First-principles data

harmonic transition-state theory on r²SCAN+rVV10//rev-vdW-DF2 predicts that the reaction SiH4* → SiH3* + H* on Ru/Si-terminated CsCl-type RuSi(110) precovered with 3.1 PF3 per nm² (0.97 nm² cell) (remark: the same calculation in rev-vdW-DF2 missed its lab check on clean surfaces' barriers) has a log10 of the forward rate coefficient in s⁻¹ at 200 °C of 10.5, a log10 of the forward rate coefficient in s⁻¹ at 300 °C of 11.0, a log10 of the forward rate coefficient in s⁻¹ at 400 °C of 11.3, a common logarithm of the rate constant of the back reaction in s⁻¹ per site, at 300 °C and unit coverages of 8.7 and a log10 of the reactive sticking probability at 300 °C, assuming no blocking by the layer of 0.0.
harmonic transition-state theory on r²SCAN+rVV10//rev-vdW-DF2 gives the reaction SiN(CH3)2* → N(CH3)2* + Si* on Co/Si-terminated CoSi2(110) (remark: the same calculation in rev-vdW-DF2 missed its lab check on barriers) a log10 of the forward rate coefficient in s⁻¹ at 200 °C of -0.9, a log10 of the forward rate coefficient in s⁻¹ at 300 °C of 1.3, a log10 of the forward rate coefficient in s⁻¹ at 400 °C of 2.8 and a common logarithm of the rate constant of the back reaction in s⁻¹ per site, at 300 °C and unit coverages of 3.7.
harmonic transition-state theory on RPBE//rev-vdW-DF2 gives the reaction Ru(Me-amd)2(CO)2* → Ru(Me-amd)2(CO)* + CO* on Ru(0001) precovered with 5.0 O per nm² (1.59 nm² cell, Me-amd: N,N'-dimethylacetamidinate) (remark: may be too fast, as any rise to the separated fragments isn't counted; the reactant is unbound in this method, so this means little) a log10 of the forward rate coefficient in s⁻¹ at 200 °C of 8.4, a log10 of the forward rate coefficient in s⁻¹ at 300 °C of 9.3 and a log10 of the forward rate coefficient in s⁻¹ at 400 °C of 9.9.
harmonic transition-state theory on r²SCAN+rVV10//rev-vdW-DF2 predicts that HF* dissociation to F* + H* on Al-terminated ZrAl₃(110) (D0₂₃ structure) (remark: the same calculation in rev-vdW-DF2 missed its lab check on barriers) has a log10 of the forward rate coefficient in s⁻¹ at 200 °C of 12.4, a log10 of the forward rate coefficient in s⁻¹ at 300 °C of 12.3, a log10 of the forward rate coefficient in s⁻¹ at 400 °C of 12.3, a common logarithm of the rate constant of the back reaction in s⁻¹ per site, at 300 °C and unit coverages of -4.8 and a log10 of the fraction of gas-phase collisions with the surface that lead to reaction at 300 °C of -0.1.
harmonic transition-state theory on rev-vdW-DF2 predicts that the reaction Al(CH3CH(CH2)CH3)2(Me-amd)* → Al(CH3CH(CH2)CH3)2* + Me-amd* on Al-terminated Ni2Al3(10-11) (Me-amd: N,N'-dimethylacetamidinate) (remark: this method missed its lab check on barriers) has a log10 of the forward rate coefficient in s⁻¹ at 200 °C of 10.5, a log10 of the forward rate coefficient in s⁻¹ at 300 °C of 11.2, a log10 of the forward rate coefficient in s⁻¹ at 400 °C of 11.7, a common logarithm of the rate constant of the back reaction in s⁻¹ per site, at 300 °C and unit coverages of 5.8 and a log10 of the fraction of gas-phase collisions with the surface that lead to reaction at 300 °C of 0.0.
harmonic transition-state theory on r²SCAN+rVV10//rev-vdW-DF2 gives the reaction SiCl3I* → SiCl2I* + Cl* on Mo/Si-terminated tetragonal MoSi2(110) (remark: the same calculation in rev-vdW-DF2 missed its lab check on barriers; the barrier may be too low, as DFT didn't follow the whole path) a log10 of the forward rate coefficient in s⁻¹ at 200 °C of 9.2, a log10 of the forward rate coefficient in s⁻¹ at 300 °C of 9.8, a log10 of the forward rate coefficient in s⁻¹ at 400 °C of 10.2, a common logarithm of the rate constant of the back reaction in s⁻¹ per site, at 300 °C and unit coverages of 3.9 and a log10 of the fraction of gas-phase collisions with the surface that lead to reaction at 300 °C of 0.0.
harmonic transition-state theory on r²SCAN+rVV10//rev-vdW-DF2 gives the reaction Ni(tmeda)Cl2* + Al(CH3)3* → Ni(tmeda)Cl* + Al(CH3)3Cl* on Ni(111) (tmeda: tetramethylethylenediamine) (remark: the same calculation in rev-vdW-DF2 missed its lab check on barriers; the path may rise further; only an estimate, as no saddle converged) a log10 of the forward rate constant in s⁻¹ at 200 °C, per site at unit coverages of 13.0, a log10 of the forward rate constant in s⁻¹ at 300 °C, per site at unit coverages of 13.1 and a log10 of the forward rate constant in s⁻¹ at 400 °C, per site at unit coverages of 13.1.
harmonic transition-state theory on RPBE//rev-vdW-DF2 predicts that the reaction Cu(P(CH3)3)(acac)* → Cu(acac)* + P(CH3)3* on Al-terminated θ-CuAl2(001) precovered with 16.4 H per nm² (1.83 nm² cell, acac: acetylacetonate) (remark: the surface itself rearranges; a bond is so stretched that an adsorbate may be little more than its pieces; the layer rearranges into a higher form than its reference, and a lower one may exist; an adsorbed state may be short-lived; it may split as it lands; the saddle has no imaginary mode on a rigid slab; may include a further rebuilding of the surface; may be too fast, as any rise to the separated fragments isn't counted; the reactant is unbound in this method, so this means little) has a log10 of the forward rate coefficient in s⁻¹ at 200 °C of 0.6, a log10 of the forward rate coefficient in s⁻¹ at 300 °C of 2.6 and a log10 of the forward rate coefficient in s⁻¹ at 400 °C of 4.0.